PBE run on BaBe2P2 (I4/mmm) finished: ΔH_f = -0.74 eV per atom
PBE run on PbSe (P63/m) finished: ΔH_f = -0.49 eV per atom; vs experiment: PbSe (Fm-3m): formation enthalpy -98.5 kJ/mol, or -0.51 eV/atom (298.15 K, mean of electrochemical cell and calorimetry values)
r2SCAN+U run on Ba2CaUO6 (Fm-3m) finished: ΔH_f = -3.37 eV per atom; vs experiment: Ba2CaUO6 (perovskite type): formation enthalpy -3295.8 kJ/mol (298.15 K, solution calorimetry)
r2SCAN+rVV10 run on CsMo3Te6 (P-1), no spin finished: ΔH_f = -0.46 eV per atom